1. H-covered Si(110) with one adatom bound to each topmost Si, etch step (*Si)(*SiH)SiF2 + H2O(g) → (*SiH)SiF2(OH) + *SiH (H2O breaking the Si-Si back bond; once the site has reacted with 1 HF), simulation cell of 1.25 nm²: RPBE//r²SCAN+rVV10 (remark: r2SCAN+rVV10 missed its lab check on barriers; a higher saddle may lie on the way) activation barrier (from the adsorbed state) 0.97 eV, transition-state energy (relative to the separated reactants) 0.98 eV, reverse barrier 2.35 eV
2. a-SiO2 with 4.1 Si-CH3 groups/nm², etch step (*O)3Si(CH3) + HF(g) → (*O)3SiF + CH4(g) (HF replacing CH3), at the Si atom initially coordinated to three O at 1.61, 1.64 and 1.66 Å and one C at 1.84 Å, breaking the 1.84 Å bond, 1.45 nm² supercell: r²SCAN+rVV10 (remark: this method missed its lab check on barriers; may include the release of crowding strain; one patch of a glass that a learned potential made; one site of one small amorphous model) activation barrier (from the adsorbed state) 1.97 eV, transition-state energy (relative to the separated reactants) 1.54 eV, reverse barrier (from the adsorbed products) 3.36 eV